Simulation summary

With r2SCAN+U, we obtain for Tl2BaFe3F12 in C2/m a magnetisation of 0.16 T.
Calculations on Rb3NiNp2O9 in P-3m1 with r2SCAN+U yield a sizes of spin moments (with spin-orbit coupling, Ni) of 1.70 μB and a sizes of spin moments (with spin-orbit coupling, Np) of 0.54 μB.
Calculations on Sc4AuSbO in Cmcm with r2SCAN yield a width of hyperbolic range of 0.00 eV and a mean interband ε2 from 800 to 2500 nm of 34.
Calculations on Zr3RhS in Cmcm with r2SCAN yield a resistivity times mean free path along worst axis of 42.4 ×10⁻¹⁶ Ω m².
With r2SCAN, we obtain for LiTbS2 in R-3m a mean Bader basin volume (Li) of 4.0 Å³, a mean Bader basin volume (Tb) of 15.7 Å³ and a mean Bader basin volume (S) of 31.4 Å³.
Calculations on CaHfO3 in Imma with r2SCAN yield a bulk modulus of 175 GPa.
Calculations on C15H16N4O4 in C2221 with r2SCAN+rVV10 yield a calculated least direct gap of 2.62 eV.
Calculations on Pu3TeCl7 in P3m1 with r2SCAN+rVV10 yield a sizes of spin moments (with spin-orbit coupling, Pu) of 4.57 μB and a net spin moment (with spin-orbit coupling) of 14.58 μB per formula unit.